Calculated properties

Crystal & Symmetry & Theory & Result & experiment \\
\hline
HfMn2Ga4 & I4/mmm & r2SCAN & maximum local spin magnetic moment μ$_{spin}$ within a sphere 3.26 Bohr magnetons & - \\
SrRu(BO$_{3}$)$_{2}$ & R$\bar{3}$, No. 148 & r2SCAN & maximum local spin magnetic moment μ$_{spin}$ within a sphere 1.15 Bohr magnetons & - \\
ScCr$_{2}$Ga$_{4}$ & I4/mmm, No. 139 & r2SCAN & maximum local spin magnetic moment μ$_{spin}$ within a sphere 3.01 Bohr magnetons & - \\
MnCu$_{4}$Zn$_{3}$ & R$\bar{3}$m, No. 166 & r2SCAN & maximum local spin magnetic moment μ$_{spin}$ within a sphere 3.87 Bohr magnetons & - \\
CaUSbO$_{2}$ & I4mm, No. 107 & r2SCAN & maximum local spin magnetic moment μ$_{spin}$ within a sphere 1.45 Bohr magnetons & - \\
EuZn & Pm$\bar{3}$m, No. 221 & r2SCAN & maximum local spin magnetic moment μ$_{spin}$ within a sphere 6.90 Bohr magnetons & - \\
Cr2Ru5 & C2/c & r2SCAN & maximum local spin magnetic moment μ$_{spin}$ within a sphere 2.32 Bohr magnetons; energy of the most stable non-altermagnetic spin configuration with respect to the most stable altermagnetic one -105 meV per magnetic atom & - \\
TaCoIrCu & F$\bar{4}$3m, No. 216 & r2SCAN & maximum local spin magnetic moment μ$_{spin}$ within a sphere 1.35 Bohr magnetons & - \\
V$_{2}$NiPt$_{3}$ & Pmm2, No. 25 & r2SCAN & maximum local spin magnetic moment μ$_{spin}$ within a sphere 0.76 Bohr magnetons & - \\
protactinium tetrabromide (PaBr$_{4}$) & I4$_{1}$/amd, No. 141 & r2SCAN+rVV10 & maximum local spin magnetic moment μ$_{spin}$ within a sphere 0.96 Bohr magnetons & - \\
Ba$_{6}$InSi$_{2}$ & Immm, No. 71 & r2SCAN & maximum local spin magnetic moment μ$_{spin}$ within a sphere 0.33 Bohr magnetons & - \\
ZnMnRuO$_{6}$ & P4$_{2}$nm, No. 102 & r2SCAN+U & maximum local spin magnetic moment μ$_{spin}$ within a sphere 2.57 Bohr magnetons; energy of the most stable non-altermagnetic spin configuration with respect to the most stable altermagnetic one -19 meV per magnetic atom & - \\
CuCrZrS$_{4}$ & P2, No. 3 & r2SCAN & maximum local spin magnetic moment μ$_{spin}$ within a sphere 2.78 Bohr magnetons & - \\
Mg14ZnMnO16 & P4/mmm & r2SCAN+U & maximum local spin magnetic moment μ$_{spin}$ within a sphere 4.15 Bohr magnetons & - \\
MgNiAs$_{2}$O$_{7}$ & P2$_{1}$/c, No. 14 & r2SCAN+U & maximum local spin magnetic moment μ$_{spin}$ within a sphere 1.70 Bohr magnetons; energy of the most stable non-altermagnetic spin configuration with respect to the most stable altermagnetic one -0.6 meV per magnetic atom & - \\
K4U3NbO12 & Im-3m & r2SCAN+U & maximum local spin magnetic moment μ$_{spin}$ within a sphere 0.91 Bohr magnetons & - \\
MnSbSe$_{2}$Br & Pnma, No. 62 & r2SCAN+rVV10 & maximum local spin magnetic moment μ$_{spin}$ within a sphere 4.37 Bohr magnetons; energy of the most stable non-altermagnetic spin configuration with respect to the most stable altermagnetic one -4.6 meV per magnetic atom & - \\
Ca$_{2}$RhIr$_{3}$ & R$\bar{3}$m, No. 166 & r2SCAN & maximum local spin magnetic moment μ$_{spin}$ within a sphere 0.19 Bohr magnetons & - \\
Ba$_{2}$LuCu$_{3}$O$_{7}$ & Pmmm, No. 47 & r2SCAN & maximum local spin magnetic moment μ$_{spin}$ within a sphere 0.43 Bohr magnetons & - \\
NaSr2IrO6 & P21/c & r2SCAN & maximum local spin magnetic moment μ$_{spin}$ within a sphere 0.74 Bohr magnetons; energy of the most stable non-altermagnetic spin configuration with respect to the most stable altermagnetic one -23 meV per magnetic atom & - \\
MnAu & P4/mmm, No. 123 & r2SCAN & maximum local spin magnetic moment μ$_{spin}$ within a sphere 4.21 Bohr magnetons & ordered moment = 3.5 μB (distorted CsCl type, for Mn) \\
K$_{3}$FeO$_{3}$ & C2/m, No. 12 & r2SCAN+U & maximum local spin magnetic moment μ$_{spin}$ within a sphere 3.65 Bohr magnetons & - \\
Tl$_{3}$CeY$_{2}$Te$_{6}$ & C2/m, No. 12 & r2SCAN+rVV10 & maximum local spin magnetic moment μ$_{spin}$ within a sphere 1.05 Bohr magnetons & - \\
Na$_{2}$ThPuSe$_{4}$ & P2/m, No. 10 & r2SCAN+rVV10 & maximum local spin magnetic moment μ$_{spin}$ within a sphere 5.17 Bohr magnetons & - \\
Cs2UI6 & Fm-3m & r2SCAN+U & maximum local spin magnetic moment μ$_{spin}$ within a sphere 2.05 Bohr magnetons & - \\
Tl$_{3}$Bi$_{3}$NpS$_{8}$ & R$\bar{3}$m, No. 166 & r2SCAN+rVV10 & maximum local spin magnetic moment μ$_{spin}$ within a sphere 2.95 Bohr magnetons & - \\
InUCl$_{6}$ & R$\bar{3}$, No. 148 & r2SCAN+U & maximum local spin magnetic moment μ$_{spin}$ within a sphere 1.14 Bohr magnetons & - \\
ordered Rb$_{0.5}$Na$_{3.5}$CoO$_{3}$ & C2/m, No. 12 & r2SCAN+U & maximum local spin magnetic moment μ$_{spin}$ within a sphere 2.37 Bohr magnetons & - \\
Cs2NaGdSb2 & Ibam & r2SCAN+rVV10 & maximum local spin magnetic moment μ$_{spin}$ within a sphere 7.11 Bohr magnetons & - \\
SrCrMnP$_{2}$ & I$\bar{4}$m2, No. 119 & r2SCAN & maximum local spin magnetic moment μ$_{spin}$ within a sphere 3.54 Bohr magnetons & - \\
Fe$_{5}$Ge$_{3}$ & Cmcm, No. 63 & r2SCAN & maximum local spin magnetic moment μ$_{spin}$ within a sphere 2.82 Bohr magnetons; energy of the most stable non-altermagnetic spin configuration with respect to the most stable altermagnetic one -198 meV per magnetic atom & Fe5Ge3 (B8_2, P63/mmc): ordered moment = 1.9 μB (for Fe, 0 K, 2d site) \\
EuIr$_{2}$Si$_{2}$ & I4/mmm, No. 139 & r2SCAN & maximum local spin magnetic moment μ$_{spin}$ within a sphere 6.68 Bohr magnetons & - \\